First-principles data

RPBE//rev-vdW-DF2 gives the reaction SiH3Cl* → SiH2Cl* + H* on Ru/Si-terminated CsCl-type RuSi(110) precovered with 3.1 PF3 per nm² (0.97 nm² cell) a reverse barrier referenced to the products adsorbed separately of 0.39 eV, a transition-state energy referenced to the vapour-phase reactant of -0.02 eV and a TS energy shift, covered minus clean surface, gas-referenced of 0.52 eV.
rev-vdW-DF2 gives the reaction HCl* → Cl* + H* on Si-terminated PtSi(011) (axes b < a < c) precovered with 6.3 Cl per nm² (in-plane cell area 1.58 nm²) (remark: this method missed its lab check on clean surfaces' barriers; the layer rearranges into a higher form than its reference, and a lower one may exist; the surface itself rearranges) a reverse barrier referenced to the products adsorbed separately of 0.74 eV.
r²SCAN+rVV10//rev-vdW-DF2 predicts that the elementary step H2* → 2 H* on the Si termination of tetragonal WSi2(112) at a precoverage of 9.6 H nm⁻² (in-plane cell area 1.24 nm²) (remark: the same calculation in rev-vdW-DF2 missed its lab check on clean surfaces' barriers; the layer rearranges into a higher form than its reference, and a lower one may exist) has a reverse barrier referenced to the products adsorbed separately of 1.43 eV.
RPBE//rev-vdW-DF2 gives the dissociation of adsorbed SiH4 into adsorbed SiH3 and H on CO-precovered Ni/Si-terminated NiSi(111) (8.6 CO/nm²) (in-plane cell area 1.16 nm²) (remark: the surface itself rearranges; the layer rearranges into a higher form than its reference, and a lower one may exist; the barrier may be too low, as DFT didn't follow the whole path) a reverse barrier referenced to the products adsorbed separately of 2.12 eV and a transition-state energy referenced to the vapour-phase reactant of 1.92 eV.
RPBE//rev-vdW-DF2 predicts that the surface reaction SiH2I2* → SiHI2* + H* on nickel-terminated δ-Ni2Si(100) (axes b < a < c) precovered with 5.7 chlorine atoms/nm² (in-plane cell area 1.05 nm²) has a reverse barrier referenced to the products adsorbed separately of 0.81 eV, a transition-state energy referenced to the vapour-phase reactant of 0.24 eV and a TS energy shift, covered minus clean surface, gas-referenced of 1.65 eV.
rev-vdW-DF2 gives the reaction CH3CH2OH* → CH3CH2O* + H* on Mo(110) precovered with 10.7 O per nm² (1.12 nm² cell) (remark: this method missed its lab check on clean surfaces' barriers; the layer rearranges into a lower form than its reference; the layer has a lower arrangement that the search missed) a reverse barrier referenced to the products adsorbed separately of 1.87 eV.
RPBE//rev-vdW-DF2 predicts that the reaction SiH3N(CH3)2* → N(CH3)2* + SiH3* on Si-terminated MnP-type RhSi(011) (axes b < a < c) precovered with 12.6 Si per nm² (1.58 nm² cell) (remark: the surface itself rearranges; the search may have missed a lower arrangement of the layer; DFT didn't follow the whole path) has a reverse barrier referenced to the products adsorbed separately of 1.11 eV and a transition-state energy referenced to the vapour-phase reactant of 0.78 eV.
optB88-vdW//rev-vdW-DF2 gives the reaction CuI* → Cu* + I* on Al-terminated θ-CuAl2(001) precovered with 6.8 I per nm² (1.46 nm² cell) (remark: the same calculation in rev-vdW-DF2 missed its lab check on clean surfaces' barriers; the surface itself rearranges; an adsorbed atom has sunk below the surface; an adsorbed state may be short-lived; the saddle has no imaginary mode on a rigid slab; the saddle is mainly another motion than the bond's breaking; a reactant or product has no intact minimum) a reverse barrier referenced to the products adsorbed separately of 0.42 eV.
RPBE//rev-vdW-DF2 predicts that the surface reaction N2O_ads → N2_ads + O_ads on Rh(111) with 9.9 × 10¹⁴ cm⁻² of preadsorbed O (in-plane cell area 1.01 nm²) (remark: the layer rearranges into a higher form than its reference, and a lower one may exist; the barrier may be far too high, as the path may not begin at the reactant's lowest pose; the search may have missed a lower arrangement of the layer) has a reverse barrier referenced to the products adsorbed separately of 2.50 eV.
optB88-vdW//rev-vdW-DF2 gives the reaction CH* → C* + H* on Co/Si-terminated CoSi(100) precovered with 15.4 Si per nm² (in-plane cell area 1.17 nm²) (remark: the same calculation in rev-vdW-DF2 missed its lab check on clean surfaces' barriers; the surface itself rearranges; the layer rearranges into a higher form than its reference, and a lower one may exist) a reverse barrier referenced to the products adsorbed separately of 1.56 eV.
RPBE//rev-vdW-DF2 predicts that the decomposition of Si3H8* into SiH3SiHSiH3* and H* over Si-terminated C54 TiSi2(111) with N(CH3)2 preadsorbed at 3.7 × 10¹⁴ cm⁻² (in-plane cell area 1.36 nm²) (remark: the surface itself rearranges; the layer rearranges into a higher form than its reference, and a lower one may exist) has a reverse barrier referenced to the products adsorbed separately of 0.40 eV.
RPBE//rev-vdW-DF2 gives the reaction N2H4* + F* → NH2NH* + HF* on Ru(0001) precovered with 11.8 F per nm² (1.02 nm² cell) (remark: an adsorbed state may be short-lived) a reverse barrier referenced to the products adsorbed separately of 1.14 eV.
rev-vdW-DF2 predicts that the reaction Ta(Cp)* → Ta* + (Cp)* on Si-terminated TaSi2(10-12) precovered with 15.7 Si per nm² (in-plane cell area 1.53 nm²) (remark: this method missed its lab check on clean surfaces' barriers; the surface itself rearranges; the layer rearranges into a lower form than its reference; an adsorbed state may be short-lived; the layer has a lower arrangement that the search missed; the layer is metastable; DFT didn't follow the whole path) has a reverse barrier referenced to the products adsorbed separately of 2.31 eV.
optB88-vdW//rev-vdW-DF2 gives the reaction H2* + Cl* → HCl* + H* on Al-terminated RuAl(100) precovered with 5.6 Cl per nm² (in-plane cell area 1.07 nm²) (remark: the same calculation in rev-vdW-DF2 missed its lab check on clean surfaces' barriers; an adsorbed state may be short-lived; the search may have missed a lower arrangement of the layer) a reverse barrier referenced to the products adsorbed separately of 0.47 eV.
r²SCAN+rVV10//rev-vdW-DF2 predicts that the dissociation of adsorbed CH3CHCH2 into adsorbed CH2CHCH2 and H on AlCl-precovered Al/Co-terminated CoAl(110) (6.6 AlCl/nm²) (in-plane cell area 0.91 nm²) (remark: the same calculation in rev-vdW-DF2 missed its lab check on clean surfaces' barriers; an adsorbed state may be short-lived; the layer rearranges into a higher form than its reference, and a lower one may exist; the slab's lower magnetic state isn't used) has a reverse barrier referenced to the products adsorbed separately of 0.75 eV.
RPBE//rev-vdW-DF2 gives Si3H8(ads) → SiH3SiH2SiH2(ads) + H(ads) on Si-terminated IrSi(011), axes b < a < c, at an Si precoverage of 7.6 nm⁻² (in-plane cell area 1.57 nm²) a reverse barrier referenced to the products adsorbed separately of 1.32 eV and a transition-state energy referenced to the vapour-phase reactant of 0.77 eV.